Calculated properties

* tetragonal Cd2 O1 Te1 (P4̄m2, no. 115): RPA@r²SCAN (remark: doubtful: the cell and its end members may not have kept one structure) energy of mixing from CdTe and CdO in the F-43m structure 182.2 meV/atom